{"compound": "alpha-Zn2V2O7", "space_group": "C2/c, monoclinic", "system": "+2.25% [010]/[100] shear strain", "method": "PET-MAD-S 1.6 (machine-learned potential)", "energy relative to the unstrained cell [meV/atom]": 0.523, "shear stress [GPa]": 0.555}
{"compound": "K2GeCl6", "space_group": "I4/m, tetragonal", "system": "+4.5% [100]/[001] shear strain", "method": "DFT-PBEsol", "energy relative to the unstrained cell [meV/atom]": 0.867, "shear stress [GPa]": 0.249}
{"compound": "β-Ga2O3", "space_group": "C2/m", "system": "+2% uniaxial strain along [010], other dimensions held", "method": "WC", "energy relative to the unstrained cell [meV/atom]": 4.138, "uniaxial stress, positive in tension [GPa]": 5.964}
{"compound": "BaSb2Al2O7", "space_group": "R32", "system": "+2.4% uniaxial strain along [11-20], other dimensions held", "method": "PET-OMat-S (machine-learned potential)", "energy relative to the unstrained cell [meV/atom]": 3.623, "uniaxial stress, positive in tension [GPa]": 2.678}
{"compound": "wurtzite CdSe", "space_group": "P63mc", "system": "-1% biaxial strain in the (11-20) plane", "method": "PET-OMat-S (machine-learned potential)", "energy relative to the unstrained cell [meV/atom]": 1.276, "mean in-plane stress, positive in tension [GPa]": -0.677}
{"compound": "Mg2ZnO3 (magnesium zinc oxide)", "space_group": "Cc, monoclinic", "system": "(001) plane strained biaxially by +2.4%, remaining dimensions unchanged", "method": "rigid-ion Morse (force field)", "energy relative to the unstrained cell [meV/atom]": 12.23, "mean in-plane stress, positive in tension [GPa]": 6.474}
{"compound": "rock-salt MgSe", "space_group": "Fm-3m", "system": "-1.2% uniaxial strain along [001]", "method": "PET-OMat-S (machine-learned potential)", "energy relative to the unstrained cell [meV/atom]": 0.971, "uniaxial stress, positive in tension [GPa]": -1.283}
{"compound": "InAlAsSb", "space_group": "Pmm2", "system": "+1.2% uniaxial strain along [010]", "method": "MACE-MPA-0 (machine-learned potential)", "energy relative to the unstrained cell [meV/atom]": 0.798, "uniaxial stress, positive in tension [GPa]": 0.729}